Co4 Ni3 (P6$_{3}$/m, #176) was studied in r²SCAN, where its magnetic moment equals 1.35 μB/atom.
Within r²SCAN, Ge2 Pd3 Ru1 Si2 (Pm, #6) is found to have a density of states within about 0.4 eV of the Fermi level of 0.286 states/eV per atom and an energy of mixing from RuPd3Ge4 and RuPd3Si4 in the Pm structure of 23.23 meV/atom.